Calculated properties

| Compound | Case | Functional | Remark | Energy of the transition state relative to the gas-phase reactant [eV] |
|---|---|---|---|---|
| loss of one H atom from adsorbed H₂O₂ to the Mo(110) surface, leaving OOH* and H*, at a CH₂CHCH₂ precoverage of 2.7 per nm² | lateral cell area: 1.12 nm² | optB88-vdW//rev-vdW-DF2 | the same calculation in rev-vdW-DF2 missed its lab check on clean surfaces' barriers; only an estimate, as no saddle converged; a reactant or product has no intact minimum | -0.50 |